Computed values

wurtzite GaN
functional: GFN1-xTB (tight binding)
bulk modulus B<sub>0</sub>: 98 GPa
experiment: bulk modulus 188 GPa (hexagonal)